compound	case	theory	remark	change in ideal work of separation per segregant atom, Rice-Wang thermodynamic model, segregant remaining at its as-fractured site (negative if embrittling) [eV]
C_Si substitution at the CSL Σ5 (310)[001] symmetric tilt boundary in CaF2-structured CoSi2	solute coverage of one atom per 0.89 nm²	DFT-PBEsol	not checked against measurements; the fracture surfaces are metastable	0.07